Calculated properties

Within MACE-MPA-0 (machine-learned potential), BaMnPBi [I4/mmm] (-1.5% uniaxial deformation along [001]) (remark: not the ground state) is found to have an E_strained − E_unstrained of 1.289 meV/atom and a uniaxial stress σ (positive in tension) of -1.026 GPa.

orthorhombic tridymite (silica) [C2221] (under biaxial strain of -1.6% in the (100) plane) was studied in PET-OMat-S (machine-learned potential), where its E_strained − E_unstrained equals 2.436 meV/atom and its mean in-plane normal stress in the tension-positive convention equals -1.567 GPa.